First-principles data

At the ωB97M-V//ωB97X-D3(BJ) level, the protonolysis channel of the gas-phase GaF3 + CH3C(O)OH reaction leading to Ga(CH3C(O)O)F2 + HF shows an Eckart tunneling correction factor for the highest transition state at 100 °C of 1, an Eckart tunneling correction factor for the highest transition state at 200 °C of 1, an Eckart tunneling correction factor for the highest transition state at 300 °C of 1 and an Eckart tunneling correction factor for the highest transition state at 400 °C of 1.

According to ωB97M-V//ωB97X-D3(BJ), the gas-phase protolysis Rh(EtCp)(chd) + N2H4 → Rh(NH2NH)(chd) + EtCpH (EtCpH: 1-ethylcyclopentadiene, chd: 1,3-cyclohexadiene) has an Eckart tunneling correction factor for the highest transition state at 100 °C of 1.2, an Eckart tunneling correction factor for the highest transition state at 200 °C of 1.1, an Eckart tunneling correction factor for the highest transition state at 300 °C of 1.1 and an Eckart tunneling correction factor for the highest transition state at 400 °C of 1.